formula  space group  case  method  result
C28H28CoN2O12  P-1  -  r2SCAN+rVV10  electron effective mass 9.90 m₀
GePt3Si2  P2_1/m  -  DFT (r2SCAN)  mean Bader effective charge QB of Pt -1.03 e; mean Bader effective charge QB of Ge 0.57 e; mean Bader effective charge QB of Si 1.25 e
Nb2MoCr  Imma  -  DFT (r2SCAN)  mean imaginary part of the interband dielectric function from 800 to 2500 nm 44
thallium lanthanum tin bromide TlLaSnBr6  P-31c  119Sn Mössbauer parameters  r2SCAN+rVV10  chemical isomer shift of tin relative to SnO2 or CaSnO3 4.22 mm/s; tin quadrupole splitting Δ -0.04 mm/s; tin electric field gradient (Vzz) 0.45 ×10²¹ V/m²; asymmetry parameter η of the Sn EFG tensor 0.00
cesium chromium plutonium oxide Cs2CrPu3O12  C2/m  -  r2SCAN+U  magnitude of the spin contribution to the chromium magnetic moment in the presence of SOC 2.26 μB; magnitude of the spin contribution to the oxygen magnetic moment in the presence of SOC 0.11 μB; total spin mag. moment incl. SO coupling 7.81 μB per formula unit
scandium vanadium indium nitride Sc2VInN  P4/mmm  -  DFT (r2SCAN)  formation energy -1.06 eV per atom
lanthanum tantalum oxide La3TaO7  P-1  -  DFT (r2SCAN)  mean Bader effective charge QB of La 2.15 e; mean Bader effective charge QB of Ta 3.02 e; mean Bader effective charge QB of O -1.35 e
barium manganese tantalum oxide Ba2MnTaO6  I4/mmm  -  r2SCAN+U  volume per atom 13.5 A^3/atom